DFT results

r2SCAN+rVV10 predicts that Fm-3m Pt(111) on P63mc CdS(0001)A has a smallest cross-interface atomic separation of 2.23 Å and an interfacial dipole shift of 0.14 eV.
r2SCAN+rVV10 gives the PdSb2 (100)/Ca4Bi2O (001) interface a smallest cross-interface atomic separation of 2.96 Å and an interfacial dipole shift of 0.85 eV.
r2SCAN+rVV10 gives the cubic CdSe (110)/AlInAs2 (112) [zincblende (110)] interface, fit 2 a W_sep of 1.30 J/m², a min. cross-interface atomic distance of 2.44 Å and a potential step due to the interface dipole of -0.02 eV.
HSE06 gives Al0.5Ga0.5As on (001) GaAs with S substitution for As at the interface (1.56 × 10¹⁴ atoms per square centimeter) an energy for As-site substitution in the GaAs interior with respect to the main interfacial site of 0.16 eV, a relative energy when substituting for As in the first GaAs atomic layer (main interface site = 0) of 0.08 eV, a relative energy (As site in the 2nd atomic layer of Al0.5Ga0.5As vs. main interface site) of 0.00 eV and an energy for As-site substitution in the Al0.5Ga0.5As interior with respect to the main interfacial site of -0.01 eV.
r2SCAN with HSE06 band edges gives Pt3In on CdTe(110) (remark: this method failed its lab check) an n-type Schottky barrier of 0.28 eV and a p-type Schottky barrier of 0.96 eV.
r2SCAN+rVV10 with HSE06 band edges predicts that Sr3As4 (010)/V2O5 (001) has a valence band offset Ev(Sr3As4) − Ev(V2O5) of 2.04 eV and a conduction band offset Ec(Sr3As4) − Ec(V2O5) of 0.34 eV.
r2SCAN predicts that ScZn12 deposited on Si (111) has an interface energy of 0.78 J/m².
r2SCAN+rVV10 gives the Si2CN4 (100)/Ta (100) interface (remark: this method missed its lab check) a film's through-thickness static dielectric constant κ of 5.13.
r2SCAN+rVV10 predicts that Ag(111) on ZrN(001) (rock salt structure) has a W_sep of 1.81 J/m², an adhesion work (no more than twice the surface energy of the metal) of 1.81 J/m², a Young contact angle θY of 63 deg and an equilibrium interfacial distance d0 of 2.79 Å.
r2SCAN+rVV10 predicts that Fd-3m PrMg2(100) on C2/m GaTe(20-1) has a smallest cross-interface atomic separation of 2.69 Å and an interfacial dipole shift of -1.50 eV.
a dielectric-dependent hybrid with spin–orbit coupling gives the β-AlIn0.5Ga0.5O3–β-Al0.5In0.5GaO3 heterointerface, pseudomorphic on β-AlIn0.5Ga0.5O3(010) a conduction band offset Ec(β-Al0.5In0.5GaO3) − Ec(β-AlIn0.5Ga0.5O3) of -0.164 eV, a computed band gap of β-AlIn0.5Ga0.5O3 of 5.136 eV and a computed band gap of β-Al0.5In0.5GaO3 of 4.693 eV.
r2SCAN+rVV10 with HSE06 band edges gives Ca3AsN (100) contacted by ZrC (100) (remark: this method failed a lab check: a barrier's change between two metals on one substrate) an n-type Schottky barrier of 1.65 eV and a p-type Schottky barrier of -0.02 eV.
r2SCAN+rVV10 predicts that Pd (001) on top of LaInO3 (100) has an equilibrium interfacial distance d0 of 1.65 Å.
r2SCAN gives Ir3Pb on amorphous HfO2 (remark: a learned potential made the glass; this method failed a lab check: effective work function on HfO₂) an eWF of 4.375 eV.
r2SCAN+rVV10 with HSE06 band edges predicts that tetragonal GeO2 (100)/MgPdF6 (11-20) has a valence band offset Ev(GeO2) − Ev(MgPdF6) of 1.42 eV and a conduction band offset Ec(GeO2) − Ec(MgPdF6) of 0.93 eV.
r2SCAN+rVV10 with HSE06 band edges gives SrSiO3 (10-1) contacted by 1T'-MoTe2 (001) (remark: this method failed a lab check: a barrier's change between two metals on one substrate) an n-type Schottky barrier of 2.74 eV and a p-type Schottky barrier of 3.71 eV.